Computed values

| Compound | Space group | Case | Functional | G0W0 quasiparticle energy of the lowest unoccupied d level measured from EC (r2SCAN+U start) [eV] |
|---|---|---|---|---|
| CuCr2O4 | I41/amd | start: r²SCAN+U | spin-polarised G0W0 from r2SCAN+U | 0.00 |
| LiNi3O4 | C2/m | start: r²SCAN+U | spin-polarised G0W0 from r2SCAN+U | 0.00 |
| rhombohedral VIn3O6 | R-3, No. 148 | start: r²SCAN+U | spin-polarised G0W0 from r2SCAN+U | 1.34 |